Computed values

the bond-breaking step that turns adsorbed RhI2 into adsorbed RhI plus iodine adatom on Al/Rh-terminated RhAl(110) was studied in optB88-vdW//rev-vdW-DF2 (remark: the same calculation in rev-vdW-DF2 missed its lab check), where its forward activation barrier from the adsorbed reactant equals 0.49 eV.
Within r²SCAN+rVV10//rev-vdW-DF2, the elementary step SiHCl3* + * → SiHCl2* + Cl* on tetragonal WSi2(112) with Si termination (remark: the same calculation in rev-vdW-DF2 missed its lab check) is found to have a forward activation barrier from the adsorbed reactant of 0.63 eV and an apparent activation energy relative to the gas-phase reactant of 0.21 eV.
Within RPBE//rev-vdW-DF2, the bond-breaking step that turns adsorbed CH3NCH2 into adsorbed CH3NCH plus hydrogen adatom on Al/Sc-terminated Al3Sc(111) is found to have a forward activation barrier from the adsorbed reactant of 0.65 eV and an apparent activation energy relative to the gas-phase reactant of -0.41 eV.
Within RPBE//rev-vdW-DF2, the reaction Ru(hfac)(CO)2* → Ru(hfac)(CO)* + CO* on Ru(0001) (hfac: hexafluoroacetylacetonate) is found to have a forward activation barrier from the adsorbed reactant of 0.34 eV.
the dissociation of SiCl3CH3* into SiCl2CH3* and Cl* on the Si-terminated TiSi(210) surface (lattice parameters b < c < a) was studied in RPBE//rev-vdW-DF2 (remark: the reactant is unbound in this method, so this means little), where its forward activation barrier from the adsorbed reactant equals 0.55 eV.
CH* dissociation to C* and H* on the Co/Si termination of CoSi2(110) was studied in rev-vdW-DF2 (remark: this method missed its lab check), where its forward activation barrier from the adsorbed reactant equals 1.78 eV.
the elementary step N2* → 2N* on the Rh(111) surface was studied in r²SCAN+rVV10//rev-vdW-DF2 (remark: the same calculation in rev-vdW-DF2 missed its lab check; the slab's lower magnetic state isn't used), where its forward activation barrier from the adsorbed reactant equals 2.21 eV and its apparent activation energy relative to the gas-phase reactant equals 1.45 eV.
Within RPBE//rev-vdW-DF2, the reaction OH* → H* + O* on N/Ti-terminated TiN(100) is found to have a forward activation barrier from the adsorbed reactant of 1.15 eV.